DFT results

When H3PO4-assisted hydrolysis of the Ge–Ge bond in the germanium cluster model GeH(OH)2-GeH3 in aqueous solution (microsolvated by 3 additional H2O, c(etchant) = 1 mol/L, direct path without an adduct) is calculated with PBE0-D3(BJ)/SMD//B3LYP-D4 (remark: this method missed its lab check; ωB97M-V's barriers for Ge and SiGe are far above those from measured etch rates), the Gibbs energy barrier at 25 °C (largest rise from the reactants or any minimum reached first) is 145.9 kJ/mol and the log10 of the Eyring rate per bond in s⁻¹ (25 °C, 1 mol/L of etchant) is -12.8.
We ran ωB97M-V/C-PCM//B3LYP-D4 on the aqueous cleavage of the Ge-Ge bond of Ge(OH)2F-GeH3 (a cluster model of germanium) by HF2⁻ (3 further explicit waters, etchant at 1 mol/L, an alternative to the lowest path found, associative path) (remark: this method missed its lab check; the vibrations don't confirm a saddle; ωB97M-V's barriers for Ge and SiGe are far above those from measured etch rates) and found that its Gibbs energy barrier at 25 °C (largest rise from the reactants or any minimum reached first) is 132.8 kJ/mol.
We ran ωB97M-V/C-PCM//B3LYP-D4 on bond-breaking attack by aqueous HF, with H3O⁺ present, on the Y–O bond of the Y-silicate model cluster Y(OH)2(H2O)–OSi(OH)3 (explicit solvation by 3 extra waters, 1 molar etchant in preassociated form, bond from metal to entering group formed first) (remark: this method missed its lab check; the metal has fewer neighbors than in many solids, so may react far more easily than its film; the metal may hold too few waters; ωB97M-V's barriers on metals are below measured ones; forms with a further bridge, which can be much lower, were left out) and found that its Gibbs energy barrier at 25 °C (largest rise from the reactants or any minimum reached first) is 41.4 kJ/mol and its log10 of the Eyring rate per bond in s⁻¹ (25 °C, 1 mol/L of preassociated etchant) is 5.5.
We ran ωB97M-V/C-PCM//B3LYP-D4 on aqueous Si-N scission with HF as the etching species (SiF3-NHCH3 cluster for SiCN) (plus 3 explicit H2O, etchant conc. 1 M, proceeding associatively on a path other than the lowest found) (remark: this method missed its lab check; rough, as a constrained structure stands in for a saddle; ωB97M-V's Si-N barriers are far below those from measured etch rates) and found that its Gibbs energy barrier at 25 °C (largest rise from the reactants or any minimum reached first) is 81.8 kJ/mol.
When the aqueous cleavage of the Si-H bond of Si(OSiH3)(SiH3)2-H (a cluster model of silicon's native oxide) by acid hydrolysis with H3O⁺ (3 further explicit waters, etchant at 1 mol/L, direct path with no adduct) is calculated with r2SCAN-D4/SMD//B3LYP-D4 (remark: this method missed its lab check; a structure keeps a stray imaginary mode; probably too high, as the hydronium must stay beside the bond), the Gibbs energy barrier at 25 °C (largest rise from the reactants or any minimum reached first) is 111.7 kJ/mol and the log10 of the Eyring rate per bond in s⁻¹ (25 °C, 1 mol/L of etchant) is -6.8.
When the aqueous cleavage of the Al-As bond of AlCl2(H2O)-AsH2 (a cluster model of AlAs) by OH⁻ (3 further explicit waters, etchant at 1 mol/L, an alternative to the lowest path found, hydrolysis) is calculated with LC-ωPBE-D3(BJ)/SMD//B3LYP-D4 (remark: this method missed its lab check; the metal has fewer neighbors than in many solids, so may react far more easily than its film; the metal may hold too few waters; ωB97M-V's barriers on metals are below measured ones), the Gibbs energy barrier at 25 °C (largest rise from the reactants or any minimum reached first) is 56.2 kJ/mol.
We ran LC-ωPBE-D3(BJ)/SMD//B3LYP-D4 on the Ge(GeH3)(SiH3)(OH)-SiH3 + HO2⁻ reaction in aqueous solution (Ge–Si bond oxidation, SiGe cluster model) (3 additional explicit water molecules, 1 M etchant, stepwise oxidation, alternative to the lowest pathway found) (remark: this method missed its lab check; ωB97M-V's barriers for Ge and SiGe are far above those from measured etch rates) and found that its Gibbs energy barrier at 25 °C (largest rise from the reactants or any minimum reached first) is 63.9 kJ/mol.
We ran ωB97M-V/SMD//B3LYP-D4 on the aqueous oxidation of the Ge-Ge bond of GeH3-GeH3 (a cluster model of germanium) by H2O2 with HCl (1 mol dm⁻³ preassociated etchant, 3 further water molecules treated explicitly, oxidation in one elementary step) (remark: this method missed its lab check; probably too high, as this functional overestimates saddles with a long O-O bond; ωB97M-V's barriers for Ge and SiGe are far above those from measured etch rates) and found that its Gibbs energy barrier at 25 °C (largest rise from the reactants or any minimum reached first) is 152.8 kJ/mol and its log10 of the Eyring rate per bond in s⁻¹ (25 °C, 1 mol/L of preassociated etchant) is -14.0.
We ran LC-ωPBE-D3(BJ)/SMD//B3LYP-D4 on the aqueous cleavage of the Si-Si bond of Si(SiH3)(OH)2-SiH3 (a cluster model of silicon) by HF2⁻ (1 further explicit water, etchant at 1 mol/L, associative path) (remark: this method missed its lab check; with so few waters the barrier may be far off) and found that its Gibbs energy barrier at 25 °C (largest rise from the reactants or any minimum reached first) is 77.1 kJ/mol and its log10 of the Eyring rate per bond in s⁻¹ (25 °C, 1 mol/L of etchant) is -0.7.
We ran PBE0-D3(BJ)/SMD//B3LYP-D4 on the aqueous scission of the silicon–nitrogen bond in SiF3-N(CH3)SiH3 (a molecular model for SiCN) by HF in the presence of H3O⁺ (associative route in 1 M pre-associated etchant with 3 extra explicit solvent waters) (remark: this method missed its lab check; rough, as its top isn't a saddle; ωB97M-V's Si-N barriers are far below those from measured etch rates) and found that its Gibbs energy barrier at 25 °C (largest rise from the reactants or any minimum reached first, even off the path) is 56.1 kJ/mol and its log10 of the Eyring rate per bond in s⁻¹ (25 °C, 1 mol/L of preassociated etchant) is 3.0.
When the aqueous oxidation of the Ge-Sn bond of GeF3-SnH3 (a cluster model of GeSn) by H2O2 (3 further explicit waters, etchant at 1 mol/L, an alternative to the lowest path found, multistep oxidation) is calculated with LC-ωPBE-D3(BJ)/SMD//B3LYP-D4 (remark: this method missed its lab check; rough, as a constrained structure stands in for a saddle), the Gibbs energy barrier at 25 °C (largest rise from the reactants or any minimum reached first) is 116.8 kJ/mol.
When the aqueous cleavage of the Si-Ge bond of SiH2(OH)-GeH3 (a cluster model of SiGe) by HF2⁻ with NH4⁺ (3 further explicit waters, etchant at 1 mol/L, its parts already together, associative path) is calculated with PBE0-D3(BJ)/SMD//B3LYP-D4 (remark: this method missed its lab check; ωB97M-V's barriers for Ge and SiGe are far above those from measured etch rates), the Gibbs energy barrier at 25 °C (largest rise from the reactants or any minimum reached first) is 52.9 kJ/mol and the log10 of the Eyring rate per bond in s⁻¹ (25 °C, 1 mol/L of preassociated etchant) is 3.5.